Computed values

rev-vdW-DF2//r2SCAN+rVV10 gives the reaction O-H* + MoOCl4 → O-MoOCl3* + HCl at a full inhibitor layer of (dimethylamino)trimethylsilane (bound by SiMe3(NMe2) + H* → SiC3H9* + C2H7N; 2.8 per nm²) on amorphous SiO2 with 4.1 OH per nm² (1.45 nm² cell) (remark: not checked against measurements; one patch of a glass that a learned potential made; the slab has a lower form) a transition-state energy relative to the separated reactants of 1.92 eV, a ΔE‡ (from the adsorbed state) of 2.37 eV, an increase in TS energy caused by the inhibitor, relative to the uninhibited surface, each at its best site of 2.20 eV, a ΔE_rxn (separated reactants → adsorbed products) of 0.78 eV and a reaction energy between isolated reactants and isolated products of 1.03 eV.